Calculated properties

r2SCAN+rVV10 gives a charge-neutral 180° domain wall in single-layer SnGeS<sub>2</sub> of the SnS type, Ge and S above and Sn and S below (starting geometry with the wall between two rows, 2 walls in 6 unit cells) (remark: not checked against measurements; the wall may be at a saddle, and functionals differ widely) a σ<sub>DW</sub> (negative if stripe domains are more stable) of 120.50 meV/Å and a max. polar off-centering between DWs divided by the monodomain value of 1.03.

HSE06 on r2SCAN+rVV10 geometries gives a freestanding (001)-oriented tetragonal HfO<sub>2</sub> (P42/nmc) thin film with a thickness of 6 cation layers (indexed in a 3.6 × 3.6 × 5.2 Å basis, double-sided replacement of oxygen with NH, 2 per side per 25 Å² cell) (remark: not checked against measurements; the bare film is only metastable; it may have no barrier to the lower form; only metastable) a substitution energy relative to the clean slab, per O replaced by NH, with NH<sub>3</sub> as reactant and H<sub>2</sub>O as by-product (negative if exothermic) of 1.060 eV.